DFT results

Ni in Im-3m
functional: rSCAN
remark: doubtful: it includes the strain energy of another functional's geometry
energy relative to the face-centred cubic (fcc) structure: 121.2 meV/atom

bcc elemental silver
functional: PET-OMat-S (machine-learned potential)
energy relative to the face-centred cubic (fcc) structure: 21.63 meV/atom